BSeBr in Cc
functional: r2SCAN+D4
theoretical density: 3.61 g/cc
formation energy with respect to competing phases: 57 meV/atom

Ni3In2Sb in P-6m2
functional: r2SCAN
theoretical density: 8.56 g/cc
cohesive energy Ec: 3.79 eV/atom
DOS(EF): 0.36 per eV per atom

K2Hf(BO3)2 in R-3m
functional: r2SCAN
theoretical density: 4.44 g/cc
formation energy with respect to competing phases: -40 meV/atom
cohesive energy Ec: 6.28 eV/atom

Ni3P in R3
functional: PBEsol
theoretical density: 8.05 g/cc
DOS(EF): 0.50 per eV per atom
measured: Ni3P (Fe3P type, I-4): density = 7.7 g/cm³ (298 K)

RhI2Cl in C2/m
functional: r2SCAN+rVV10
theoretical density: 5.50 g/cc
formation energy with respect to competing phases: 13 meV/atom
cohesive energy Ec: 3.05 eV/atom

cubic Heusler LuPt2In
functional: r2SCAN
theoretical density: 15.18 g/cc
formation energy with respect to competing phases: 40 meV/atom
cohesive energy Ec: 5.54 eV/atom
DOS(EF): 0.40 per eV per atom

SrSnSb2 in P4/mmm
functional: r2SCAN+rVV10
theoretical density: 6.52 g/cc
cohesive energy Ec: 3.23 eV/atom
DOS(EF): 0.519 per eV per atom

pyrite-type RuO2
functional: r2SCAN
theoretical density: 7.76 g/cc
formation energy with respect to competing phases: 74 meV/atom
cohesive energy Ec: 5.11 eV/atom
DOS(EF): 0.41 per eV per atom
measured: RuO2 (P42/mnm): cohesive energy = 5.02 eV per atom (heats of formation); RuO2 (rutile, P42/mnm): density = 6.97 g/cm³